Simulation summary

orthorhombic Fe3B (Pnma) by r2SCAN → magnetisation 2.09 T, spin polarisation at Fermi level -32 %; vs expt.: Fe3B (phase not stated): saturation magnetisation 1.6 T (spontaneous magnetisation, approximate)
As4Te3 (R-3m, #166) by r2SCAN+rVV10 → formation energy 0.04 eV per atom
CuZnAs (P63mc, #186) by r2SCAN → shear modulus 31.5 GPa, Young's modulus 83.8 GPa, Poisson ratio 0.33, density 6.36 g/cm³, hydrostatic bulk modulus 77.4 GPa, universal anisotropy index 0.96
Ca2Pt4ZnSi3 (P-4m2, #115) by r2SCAN → states at the Fermi level per eV per atom of its element (Ca 3d) 0.42, states at the Fermi level per eV per atom of its element (Pt 5d) 0.34, states at the Fermi level per eV per atom of its element (Zn 3d) 0.013, states at the Fermi level per eV per atom of its element (Si 3p) 0.54
LaIrPd (Imma, #74) by r2SCAN → electrons per atom (filled shells, La 5d) 2.2, band centre from the Fermi level (filled shells, La 5d) -3.02 eV, electrons per atom (filled shells, La 4f) 0.2, band centre from the Fermi level (filled shells, La 4f) -2.21 eV, electrons per atom (filled shells, Ir 5d) 8.0, band centre from the Fermi level (filled shells, Ir 5d) -2.58 eV
Sb3SeCl7 (Cm, #8) by r2SCAN+rVV10 → mean Bader charge (Sb) 1.53 e, mean Bader charge (Se) -0.59 e, mean Bader charge (Cl) -0.57 e
NaPuCl5 (C2/c, #15) by r2SCAN+rVV10 shifted to the HSE06 gap → refractive index at long wavelengths 1.87, electronic permittivity 3.51, refractive index at 589 nm 1.97, birefringence at long wavelengths 0.066, birefringence at 589 nm 0.099, onset of direct absorption at 1 per μm 2.73 eV
Zr5TiRh6 (C2/m, #12) by r2SCAN → permittivity at 633 nm (ε1) 4.4, permittivity at 633 nm (ε2) 25